First-principles data

Sr4AlGa3Ge4 (space group P-6m2) was studied in DFT-r2SCAN (remark: doubtful: the cell and its end members may not have kept one structure), where its formation energy referenced to the P-6m2 phases of SrAlGe and SrGaGe equals 1.443 meV atom⁻¹.
Within DFT-PBEsol, SiGe<sub>7</sub> (space group #215) is found to have a largest normal-mode wavenumber at the simulation cell's Brillouin-zone center of 376.8 1/cm and a mixing energy relative to Si and Ge in the Fd-3m structure of 6.047 meV atom⁻¹.